First-principles data

Compound & Symmetry & Method & Result \\
\hline
ordered Cd0.5Hg0.5O & R-3m, No. 166 & DFT (PBEsol) & enthalpy of formation -0.7 eV/atom \\
AlAg2Y & P63/mmc, No. 194 & r2SCAN meta-GGA & basal-plane ρe-ph at 300 K 20.60 μΩ-cm; ρph(300 K) along c 45.95 μΩ-cm; λe-ph 0.509; electronic MFP λe (T = 300 K) 5.806 nm \\